{"compound": "CuGe (11-20) surface", "space_group": "P63/mmc", "system": "t_film = 11.3 Å", "method": "DFT (PBEsol)", "vacuum work function [eV]": 4.7}
{"compound": "SrAg3Ga (100) surface", "space_group": "I4mm", "system": "t_film = 7.0 Å", "method": "MS-B86bl", "vacuum work function [eV]": 3.6}
{"compound": "YWO4 (010) surface", "space_group": "C2/c", "system": "t_film = 5.5 Å", "method": "HISS", "remark": "doubtful: the cell's symmetry or starting geometry may have kept it from a lower structure", "vacuum work function [eV]": 3.8}
{"compound": "HfTe2Cl2 (110) surface", "space_group": "C2/m", "system": "t_film = 10.7 Å", "method": "hybrid DFT (HSE06)", "remark": "doubtful", "vacuum work function [eV]": 5.3}
{"compound": "HfTi2Te6", "system": "Bi dopant on a Ti site in a sheet, site fraction 1/8", "method": "DFT (PBEsol)", "vacuum work function [eV]": 4.9}
{"compound": "ordered Ba0.5Sr0.5", "system": "(001) thin film, thickness of about 10 Å, with substitution of the outermost Sr by Eu", "method": "DFT (r2SCAN)", "vacuum work function [eV]": 2.4}
{"compound": "RuPdGa2", "system": "(110) film, about 9 Å thick, with Al for the outermost Ga", "method": "v2-sregTM", "vacuum work function [eV]": 4.9}
{"compound": "Ti3Ir2Pt", "system": "(101) thin film, t_film ≈ 11 Å, surface ∥ parent {301}_tet", "method": "hybrid DFT (HSE06)", "vacuum work function [eV]": 4.0}
{"compound": "SrMgGa4 (11-20) surface", "space_group": "P-6m2", "system": "t_film = 4.4 Å", "method": "HISS", "vacuum work function [eV]": 3.8}
{"compound": "YPd6Zn5 (010) surface", "space_group": "Cmmm", "system": "t_film = 12.3 Å", "method": "SOGGA", "vacuum work function [eV]": 4.4}
{"compound": "EuHg (110) surface", "space_group": "Pm-3m", "system": "t_film = 8.1 Å", "method": "HISS", "vacuum work function [eV]": 2.9}
{"compound": "Y3Rh2Sn", "space_group": "P4/mmm", "system": "(101) surface, 9.7 Å film", "method": "mBEEF", "vacuum work function [eV]": 3.3}
{"compound": "Fe5Ni6Ge", "system": "(001) thin film, slab thickness of about 10 Å, surface indexed in the ordered cell", "method": "DFT (r2SCAN)", "vacuum work function [eV]": 4.7}
{"compound": "Na2TiNi2S4", "space_group": "C2/m", "system": "(010) surface, 5.2 Å film", "method": "optB88-vdW", "vacuum work function [eV]": 4.0}
{"compound": "Ca3Mg4 (101) surface", "space_group": "I4/mmm", "system": "t_film = 11.1 Å", "method": "WC", "vacuum work function [eV]": 2.4}
{"compound": "NbCu2 (10-10) surface", "space_group": "P6/mmm", "system": "t_film = 11.0 Å", "method": "N12", "vacuum work function [eV]": 4.7}
{"compound": "AgCuAu2Sn2 (001) surface", "space_group": "Immm", "system": "t_film = 6.8 Å", "method": "rev-vdW-DF2", "vacuum work function [eV]": 4.5}
{"compound": "V3CoNi2 (110) surface", "space_group": "P4/mmm", "system": "t_film = 8.9 Å", "method": "hybrid DFT (HSE06)", "vacuum work function [eV]": 4.3}
{"compound": "Zr5Ru (100) surface", "space_group": "C2/m", "system": "t_film = 5.1 Å", "method": "optB88-vdW", "vacuum work function [eV]": 3.0}
{"compound": "PdAu2Al6 (100) surface", "space_group": "Immm", "system": "t_film = 8.5 Å", "method": "DFT-LDA", "vacuum work function [eV]": 4.6}
{"compound": "TaGeSb (100) surface", "space_group": "P4/nmm", "system": "t_film = 7.4 Å", "method": "r²SCAN+SOC", "vacuum work function [eV]": 4.5}
{"compound": "TaMoB", "space_group": "Cmcm", "system": "(001) surface, 4.7 Å film", "method": "DFT (PBEsol)", "vacuum work function [eV]": 4.2}
{"compound": "LaNiGeN (100) surface", "space_group": "P4/nmm", "system": "t_film = 5.7 Å", "method": "DFT (PBEsol)", "vacuum work function [eV]": 3.1}
{"compound": "Pd5Al2 (001) surface", "space_group": "C2/c", "system": "t_film = 3.6 Å", "method": "r²SCAN+SOC", "vacuum work function [eV]": 4.4}